Computed values

Bi₂Ca (Cmcm, no. 63), (001) surface, 9.1 Å film / GGA-PBEsol / surface energy γ 0.59 J/m2